First-principles data

formula & space group & case & functional & remark & result \\
\hline
alpha-quartz SiO2 & P3221 & Hf on Si's site next to N on O's site, charge +1, spin 1, about C1 symmetry, nucleus: O with 1 Si at 1.62 Å and 1 Hf at 1.91 Å, 2.73 Å from the atom with the most spin & PBEsol on HSE06 geometries & - & isotropic part of the ¹⁷O hyperfine tensor -5.57 MHz; A$_{dip}$(¹⁷O) (A∥ = A$_{iso}$ + 2A_dip) -4.65 MHz; ¹⁷O quadrupole coupling constant -2.31 MHz; net spin within the atom's Voronoi cell 0.058 electrons \\
baddeleyite-type hafnia & - & W$_{\mathrm{Hf}}$–Si$_{\mathrm{Hf}}$ center, charge -2, spin 1, about C1 symmetry, nucleus: O with 1 Si at 1.70 Å and 2 Hf at 2.13 to 2.15 Å, 4.6 Å from the atom with the most spin & DD-PBE0 on HSE06 geometries & may be spin-contaminated & isotropic part of the ¹⁷O hyperfine tensor 16.4 MHz; A$_{dip}$(¹⁷O) (A∥ = A$_{iso}$ + 2A_dip) 4.08 MHz; ¹⁷O quadrupole coupling constant 2.68 MHz; net spin within the atom's Voronoi cell -0.047 electrons \\
HZO (HfZrO$_4$) & Pc, No. 7 & N$_{\mathrm{O}}$–F$_{\mathrm{O}}$ center, polar orthorhombic phase, Hf and Zr in alternate (001) planes, charge -1, spin 1/2, on the O site with 1 Hf and 2 Zr at a mean 2.11 Å and the O site with 2 Hf and 2 Zr at a mean 2.19 Å, about C1 symmetry, nucleus: O with 2 Hf at 2.13 to 2.18 Å and 2 Zr at 2.14 to 2.18 Å, 2.18 Å from the atom with the most spin & PBEsol on HSE06 geometries & - & isotropic part of the ¹⁷O hyperfine tensor 0.07 MHz; A$_{dip}$(¹⁷O) (A∥ = A$_{iso}$ + 2A_dip) -5.72 MHz; ¹⁷O quadrupole coupling constant -0.77 MHz; net spin within the atom's Voronoi cell 0.074 electrons \\
sapphire (aluminum oxide) & - & Cu$_{\mathrm{i}}$–N$_{\mathrm{O}}$ center, charge +3, spin 3/2, about C1 symmetry, nucleus: O with 4 Al at 1.90 to 2.09 Å and 1 Cu at 1.98 Å, 3.9 Å from the atom with the most spin & r2SCAN on HSE06 geometries & in a test radical the isotropic part was over 25% off the all-electron value & isotropic part of the ¹⁷O hyperfine tensor -9.32 MHz; A$_{dip}$(¹⁷O) (A∥ = A$_{iso}$ + 2A_dip) -5.44 MHz \\
monoclinic zirconium dioxide & - & Va$_{\mathrm{O}}$–Ti$_{\mathrm{Zr}}$ center, charge +1, spin 1/2, on the O site with 3 Zr at a mean 2.09 Å, about C1 symmetry, nucleus: O with 1 Ti at 1.95 Å and 2 Zr at 2.11 to 2.17 Å, 1.95 Å from the atom with the most spin & DD-PBE0 on HSE06 geometries & - & isotropic part of the ¹⁷O hyperfine tensor 4.64 MHz; A$_{dip}$(¹⁷O) (A∥ = A$_{iso}$ + 2A_dip) -1.71 MHz; net spin within the atom's Voronoi cell 0.000 electrons \\
monoclinic gallium(III) oxide & - & Mg$_{\mathrm{Ga}}$–Mg$_{\mathrm{Ga}}$ center, charge 0, spin 1, on the Ga site with 4 O at a mean 1.84 Å and the Ga site with 6 O at a mean 2.00 Å, about C1 symmetry, nucleus: O with 1 Ga at 1.88 Å and 2 Mg at 1.97 to 2.08 Å, with the most spin & r2SCAN on HSE06 geometries & in a test radical the isotropic part was over 25% off the all-electron value & isotropic part of the ¹⁷O hyperfine tensor -47.2 MHz; A$_{dip}$(¹⁷O) (A∥ = A$_{iso}$ + 2A_dip) -54.4 MHz \\
zincite (zinc oxide) & - & N$_{\mathrm{O}}$–Ag$_{\mathrm{Zn}}$ center, charge 0, spin 1, about C1 symmetry, nucleus: O with 3 Zn at 1.95 to 1.96 Å and 1 Ag at 2.15 Å, 3.57 Å from the atom with the most spin & PBEsol on HSE06 geometries & the ground state is unsure & isotropic part of the ¹⁷O hyperfine tensor -8.45 MHz; A$_{dip}$(¹⁷O) (A∥ = A$_{iso}$ + 2A_dip) -8.24 MHz; ¹⁷O quadrupole coupling constant -0.86 MHz; net spin within the atom's Voronoi cell 0.134 electrons \\
cubic yttria & Ia$\bar{3}$, No. 206 & F$_{\mathrm{O}}$–F$_{\mathrm{O}}$ center, charge +1, spin 1/2, about C1 symmetry, nucleus: O with 4 Y at 2.19 to 2.33 Å, 2.19 Å from the atom with the most spin & PBEsol on HSE06 geometries & this charge is never the stable one & isotropic part of the ¹⁷O hyperfine tensor -13.9 MHz; A$_{dip}$(¹⁷O) (A∥ = A$_{iso}$ + 2A_dip) -1.71 MHz; ¹⁷O quadrupole coupling constant -0.80 MHz; net spin within the atom's Voronoi cell 0.044 electrons \\
rutile titanium dioxide & - & F$_{\mathrm{O}}$–Al$_{\mathrm{Ti}}$ center, charge +1, spin 1/2, about C1 symmetry, nucleus: O with 2 Ti at 1.87 to 2.03 Å and 1 Al at 1.93 Å, 2.66 Å from the atom with the most spin & DD-PBE0 on HSE06 geometries & - & isotropic part of the ¹⁷O hyperfine tensor -5.17 MHz; A$_{dip}$(¹⁷O) (A∥ = A$_{iso}$ + 2A_dip) -6.44 MHz; ¹⁷O quadrupole coupling constant -1.90 MHz; net spin within the atom's Voronoi cell 0.037 electrons \\
rutile germania & - & N$_{\mathrm{O}}$–Al$_{\mathrm{Ge}}$ center, charge +1, spin 1/2, about C1 symmetry, nucleus: O with 1 N at 1.42 Å, 1 Al at 1.97 Å and 1 Ge at 2.03 Å, 1.42 Å from the atom with the most spin & HSE & this charge is never the stable one & isotropic part of the ¹⁷O hyperfine tensor -9.20 MHz; A$_{dip}$(¹⁷O) (A∥ = A$_{iso}$ + 2A_dip) -14.7 MHz; ¹⁷O quadrupole coupling constant -12.7 MHz; quadrupolar asymmetry parameter η$_Q$ 0.48; net spin within the atom's Voronoi cell 0.068 electrons; s-orbital spin population in the atom's PAW sphere 0.001 electrons \\
hafnon (hafnium silicate) & - & vanadium replacing hafnium, charge -2, spin 3/2, about C2v symmetry, nucleus: O with 1 Si at 1.60 Å, 1 Hf at 2.16 Å and 1 V at 2.22 Å, 2.22 Å from the atom with the most spin, mean of 2 alike & DD-PBE0 on HSE06 geometries & - & isotropic part of the ¹⁷O hyperfine tensor -5.73 MHz; A$_{dip}$(¹⁷O) (A∥ = A$_{iso}$ + 2A_dip) -0.60 MHz; ¹⁷O quadrupole coupling constant -2.79 MHz; net spin within the atom's Voronoi cell 0.028 electrons \\
hexagonal lanthana & - & Zr$_{\mathrm{La}}$–Si$_{\mathrm{La}}$ center, charge +1, spin 1/2, about Cs symmetry, nucleus: O with 1 Zr at 2.04 Å and 3 La at 2.42 to 2.47 Å, 2.04 Å from the atom with the most spin, mean of 2 alike & HSE & this charge is never the stable one & isotropic part of the ¹⁷O hyperfine tensor -2.97 MHz; A$_{dip}$(¹⁷O) (A∥ = A$_{iso}$ + 2A_dip) -4.53 MHz; ¹⁷O quadrupole coupling constant -0.57 MHz; quadrupolar asymmetry parameter η$_Q$ 0.35; net spin within the atom's Voronoi cell 0.060 electrons; net p-electron spin within the atom's projector augmented-wave sphere 0.014 electrons \\